{"formula": "InSiO3", "sg": "P-31m, no. 162", "xc": "r²SCAN", "static εr": 8.1}
{"formula": "PdVO4 (palladium vanadium oxide)", "sg": "I4_1md, no. 109", "xc": "r2SCAN+U and HSE06", "static εr": 30.9}